First-principles data

Crystal, Symmetry, Case, Theory, Remark, Result
α-cristobalite SiO2(101) with 4.9 Si-H per nm², -, "etch step (*O)3SiH + HF(g) + NH3(g) → (*O)2SiHF + *OH + NH3(g) (HF breaking the Si-O back bond, with NH3 as the proton's relay), 1.63 nm² cell", HSE06-D3(BJ)//r2SCAN+rVV10, r2SCAN+rVV10 missed its lab check on barriers; a higher saddle may lie on the way; the saddle covers only a later part of the step, intrinsic activation barrier (referenced to the adsorbed reactants) 0.58 eV; barrier height relative to the separated reactants -0.33 eV
ZrCl4 on freestanding 1L-WSe2, -, "molecular adsorption, coverage 0.66 nm⁻²", rev-vdW-DF2//r2SCAN+rVV10, not checked against measurements, ΔE_ads (negative means binding) -0.41 eV
"hydroxylated monoclinic HfO2(001), with 7.6 bridging OH per nm²", -, "band of the O-H stretch of weakly hydrogen-bonded OH bonded to two Hf (2 modes per cell) at the reacting site after the step O-H* + HfCl4 → O-HfCl3* + HCl, 1.1 nm² cell", DFT-PBEsol, "not checked against measurements; the product may have lower forms; rough, from few k-points", per-cell infrared absorption intensity summed over x and y in the surface plane 1100 km/mol
Pt5P2, #15, -, r2SCAN+rVV10//rev-vdW-DF2, not checked against measurements, ΔH_f (from solid Pt and black phosphorus) -0.43 eV per atom
gas-phase reaction Ir(C2H4)2Cp → Ir(C2H4)2 + Cp, -, -, ωB97M-V//PBE0-D3(BJ), not checked against measurements, 298 K enthalpy of reaction 352.6 kJ mol⁻¹
bare TiN(100), -, "reaction [C2H3O2]* + MoOCl4 → Cl* + [C2H3O2]MoOCl3* at a full inhibitor layer of acetic acid (bound by AcOH → C2H3O2* + ½ H2; 5.6 per nm²), 1.78 nm² cell", r2SCAN+rVV10, not checked against measurements, "final-state energy with products adsorbed, relative to reactants at infinite separation -1.72 eV"
gas-phase dissociative ionization e⁻ + C6F5 → C6F4⁺ (SMILES Fc1c#cc(F)c(F)c1F) + F + 2 e⁻, -, parent molecule: pentafluorophenyl radical, ωB97M-V//ωB97X-D3(BJ), not checked against measurements, thermochemical threshold E_th(0 K) 13.68 eV
reaction Ru(acac)(CO)2* → Ru(acac)(CO)* + CO* on Al-terminated RuAl(100), -, acac: acetylacetonate, harmonic transition-state theory on RPBE//rev-vdW-DF2, -, "base-10 logarithm of the forward reaction rate constant in s⁻¹ at 200 °C -3.1; base-10 logarithm of the forward reaction rate constant in s⁻¹ at 300 °C -0.2; base-10 logarithm of the forward reaction rate constant in s⁻¹ at 400 °C 1.8; 300 °C reverse rate constant per site at unit coverages, log10(k/s⁻¹) 7.7"
hydrogenated amorphous silicon nitride (SiN:H) with 20% H (modelled as Si44N62H26), -, "reaction Si-H + HBr → Si-Br + H2 of one molecule with one Si-H bond, at one 1.48 Å bond picked for a low transition state, with the attacked Si bonded to H at 1.48, N at 1.74, N at 1.75 and N at 1.78 Å, and the leaving H to 1 Si, in the product", r2SCAN+rVV10, the glass is a bond-switching model, partial charge of the attacked silicon from Bader analysis 2.97 e; QTAIM charge of the molecule's Br atom -0.70 e
dissociation of adsorbed Si2H6 into 2 adsorbed SiH3 on Ru(0001) at an O precoverage of 5.9 nm⁻², -, periodic surface cell of 1.02 square nanometres, rev-vdW-DF2, -, Si–Si separation in the transition state of the bond undergoing scission 3.43 Å; magnitude of the TS imaginary frequency with the slab atoms held fixed 155 cm^-1; Bader charge on the adsorbate in the transition state (net) 0.62 e; ZPVE correction to the forward barrier height -0.03 eV
Al(CH3)2ClF* fragmentation step giving Al(CH3)ClF* + CH3* on an IrAl(110) slab with an Al/Ir mixed termination, -, -, harmonic transition-state theory on r2SCAN+rVV10//rev-vdW-DF2, "the same calculation in rev-vdW-DF2 missed its lab check on barriers; the saddle has no imaginary mode on a rigid slab; the barrier may be too low, as DFT didn't follow the whole path", "base-10 logarithm of the forward reaction rate constant in s⁻¹ at 200 °C 13.0; base-10 logarithm of the forward reaction rate constant in s⁻¹ at 300 °C 12.9; base-10 logarithm of the forward reaction rate constant in s⁻¹ at 400 °C 12.9; 300 °C reverse rate constant per site at unit coverages, log10(k/s⁻¹) 6.7"
gas-phase dissociative electron attachment e⁻ + GaMe2(acac) → GaMe(acac) + CH3⁻, -, acac: acetylacetonato, ωB97M-V//ωB97X-D3(BJ), not checked against measurements, thermochemical threshold E_th(0 K) 3.33 eV
underdense amorphous InGaZnO4 of density 5.24 g/cm³, -, "O atom (bonded to 3 In and 1 Zn; 3.95 Å from the defect) at interstitial H (charge -1; as H on metal; nearest metals Ga at 1.6 Å, Ga at 2.5 Å, In at 2.7 Å, Ga at 3.2 Å and Ga at 3.8 Å)", HSE06 on r2SCAN geometries, such values missed their lab check; a learned potential made the glass; usually not the lowest form at this charge, ¹⁷O QCC (C_Q) -2.82 MHz
gas-phase dissociative electron attachment e⁻ + GeCl2(NEtMe) → GeCl(NEtMe) + Cl⁻, -, -, B2GP-PLYP-D3(BJ)//ωB97X-D3(BJ), not checked against measurements, thermochemical threshold E_th(0 K) -1.56 eV
gas-phase dissociative electron attachment e⁻ + PH2(OSiMe3) → PH2⁻ + OSiMe3, -, -, PBE0-D3(BJ)//ωB97X-D3(BJ), not checked against measurements, thermochemical threshold E_th(0 K) 2.66 eV
"bare, unpassivated (0001) surface of the α polymorph of Al2O3", -, "C atom (in C5H7O2; bonded to 3 H and C; one of 2 alike) of reacted acetylacetone (enol) (split into C5H7O2 (on Al) and H (on O)), areal coverage of 0.73 per square nanometer", r2SCAN ΔSCF on r2SCAN+rVV10 geometries, other products may be lower, "E_B(C 1s) (adsorbate-free surface E_vac = 0, calibrated to one experimental line) 290.36 eV"
clean InN(0001)-(2×2) surface with In adatoms, -, "reaction SiH4(g) → SiH3* + H* (dissociative adsorption; SiH3 goes to the In adatom and H to the In rest atom) at an adatom and the nearest rest atom (bare In and bare In), 1.30 nm² simulation cell", transition-state theory on r2SCAN+rVV10, this method missed its lab check on barriers; other bonds change too, "decadic logarithm of the rate per available site in 1/s, from the gas phase over the barrier, at 1 Torr and 400 °C 3.8; decadic logarithm of the rate per available site in 1/s, from the gas phase over the barrier, at 1 Torr and 550 °C 3.6; decadic logarithm of the rate per available site in 1/s, from the gas phase over the barrier, at 1 Torr and 700 °C 3.4; log k (base 10, s⁻¹) referenced to the adsorbed state, T = 400 °C 9.7; log k (base 10, s⁻¹) referenced to the adsorbed state, T = 550 °C 9.9; log k (base 10, s⁻¹) referenced to the adsorbed state, T = 700 °C 10.0"
BHOC(CF3)(CHC(CF3)(O))(ads) → BOC(CF3)(CHC(CF3)(O))(ads) + H(ads) on Ir(111), -, -, r2SCAN+rVV10//rev-vdW-DF2, "the same calculation in rev-vdW-DF2 missed its lab check; the barrier may be too low, as DFT didn't follow the whole path", activation energy (E_a) relative to the adsorbed reactant state 0.11 eV
N(Si)2 dangling-bond defect near the Si(001)/Si3N4 interface, -, "0.1 Å into the Si from interface 2, total charge 0, reaction: N• + H2 → N-H + H", HISS + transition-state theory with a kT/h prefactor, "one path at one site in one model; the released atom ends up bonded, not free; not checked against measurements", log₁₀ of the forward reaction rate (s⁻¹) including zero-point energy at 125 °C 10.8; log₁₀ of the forward reaction rate (s⁻¹) including zero-point energy at 400 °C 11.9
Ta, #229, under [221] uniaxial tensile stress, DFT-r2SCAN, past the first instability in r2SCAN, separation of the neighboring tantalum atoms pulled apart most under tensile loading to 22.5% strain 3.482 Å; separation of the neighboring tantalum atoms pulled apart most under tensile loading to 25% strain 3.552 Å; separation of the neighboring tantalum atoms pulled apart most under tensile loading to 27.5% strain 3.625 Å; separation of the neighboring tantalum atoms pulled apart most under tensile loading to 30% strain 3.695 Å; separation of the neighboring tantalum atoms pulled apart most under tensile loading to 32.5% strain 3.765 Å; separation of the neighboring tantalum atoms pulled apart most under tensile loading to 35% strain 3.837 Å
gas-phase dissociative electron attachment e⁻ + BMe(NEtMe) → BMe + NEtMe⁻, -, -, B2GP-PLYP-D3(BJ)//ωB97X-D3(BJ), not checked against measurements, thermochemical threshold E_th(0 K) 3.62 eV
SiH4 on (CH3)3CN-precovered Mo(110) (2.9 (CH3)3CN/nm²), -, periodic surface cell of 1.75 square nanometres, r2SCAN+rVV10//rev-vdW-DF2, the same calculation in rev-vdW-DF2 missed its lab check on clean surfaces; it may split as it lands, binding energy to the surface (negative if bound) -2.67 eV
polarite (Pd2PbBi), -, r2SCAN-optimized geometry with lattice parameters b < a < c, r2SCAN + spin-orbit coupling + Boltzmann transport with a constant relaxation time, the same calculation in r2SCAN missed its lab check on Hall coefficients for a constant mean free path; a component's sign depends on the scattering that is assumed, "normal Hall coefficient at 295 K (low field along a, negative for n-type conduction) -3.95 ×10⁻¹⁰ m³/C; ordinary low-field Hall coefficient R_H for B ∥ b at 295 K (negative for electrons) 2.02 ×10⁻¹⁰ m³/C; normal Hall coefficient at 295 K in a weak magnetic field parallel to c (negative for n-type conduction) -1.02 ×10⁻¹⁰ m³/C; ordinary Hall coefficient R_0 in the weak-field limit at 295 K, averaged over directions (negative for electron-like carriers) -0.984 ×10⁻¹⁰ m³/C"
"In-Ga-Zn oxide (amorphous, 4:1:1 metal atomic ratio)", -, "Zn atom (neighbours O at 1.87, 1.95, 1.96 and 2.09 Å; nearest metal In at 2.94 Å), quenched sample no. 4, free of defects", r2SCAN ΔSCF, not checked against measurements; a learned potential made the glass, Zn 2p core-level binding energy shift relative to the Zn average in the defect-free film 0.29 eV
pair of neutral V and Tc atoms in vacuum, -, "lowest electronic state found, classical scattering, repulsive part of the potential, vs. center-of-mass energy", scalar-relativistic MP2, "not checked against measurements; less sure, as one determinant describes the pair poorly; far from CCSD(T), as second order isn't enough", transport cross-section σ_tr at E = 100 eV 3.45 Å²; transport cross-section σ_tr at E = 300 eV 2.31 Å²; transport cross-section σ_tr at E = 1000 eV 1.34 Å²; transport cross-section σ_tr at E = 3000 eV 0.689 Å²
amorphous In-Ga-Zn oxide (In:Ga:Zn = 2:1:1), -, "In atom (neighbours O at 2.10, 2.12, 2.28, 2.32 and 2.34 Å; H at 1.82 Å; nearest metal In at 3.15 Å; 1.81 Å from the defect) at an O vacancy holding one H (charge -1; as H on metal; the missing O was bonded to 3 In and 1 Ga; nearest metals In at 1.8 Å, In at 2.4 Å, Ga at 2.6 Å, In at 3.5 Å and In at 3.6 Å)", DFT-r2SCAN, "such values missed their lab check, which had only other elements; a learned potential made the glass; it may ionize in a larger cell; metals trap two of the electrons, and in HSE06 such forms are almost never as stable as charge +1; includes a lasting rearrangement of the glass", ¹¹⁵In C_Q -285 MHz; asymmetry parameter of the nuclear quadrupole interaction 0.88
"single Ta adatom on Si(111), with one CH3 on each top Si atom", -, before reaction with the surface, r2SCAN+rVV10, this method missed its lab check; may include a change of the surface itself; rests on an intact structure that is metastable against reacting with the surface; a lower structure may have been missed, binding energy relative to the free atom (positive = bound) 0.26 eV
wurtzite GaN with Mg on 25% of the cation sites and Mo on 8.33% of the cation sites, -, "stress-free, one quasi-random Ga32Mg12Mo4N48 cell", r2SCAN+rVV10, -, cell volume normalized per cation site 23.82 Å³; c-to-a ratio 1.603; mean wurtzite internal parameter u 0.3792
graphite(0001) surface, -, "one impact of a neutral 14 eV Ar atom, polar angle of incidence 45°, impact parameters of 1.90 Å and 1.47 Å with respect to two first-layer C atoms, surface temperature 0 K, depth counted downward from the top host atom", r2SCAN molecular dynamics, "one trajectory, not a mean", slab kinetic energy at 46.1 fs 3.43 eV; slab kinetic energy at 58.3 fs 3.43 eV; slab kinetic energy at 70.2 fs 2.98 eV; slab kinetic energy at 82 fs 3.74 eV; slab kinetic energy at 93.7 fs 3.64 eV; slab kinetic energy at 105.5 fs 2.88 eV
Al–ligand bond cleavage in Al(CH3CH(CH2)CH3)(CH3)* yielding Al(CH3)* + CH3CH(CH2)CH3* on the Al-terminated γ-TiAl (110) facet, -, -, RPBE//rev-vdW-DF2, "no saddle, as the path falls straight to the products", "maximum energy along the proposed reaction path, relative to the adsorbed reactant 0.07 eV"
NiAl, #221, Cl_i, PBEsol + defect scattering theory, not checked against measurements, residual resistivity per atomic percent in the dilute limit 14.1 μΩ cm per at.%
pair of neutral Zn and Sr atoms in vacuum, -, "lowest-lying state found, unrestricted orbitals", scalar-relativistic CCSD(T), unlike r2SCAN's, net unpaired electron count at an internuclear distance of 2.4 Å 0.00; net unpaired electron count at an internuclear distance of 2.6 Å 0.00